First-principles data

r2SCAN+rVV10 predicts that hexafluorobutadiene adsorbed on a free sheet of graphene (molecular adsorption, coverage 0.77 nm⁻²) has a shortest adsorbate-surface C···C contact (non-bonded) of 3.23 Å.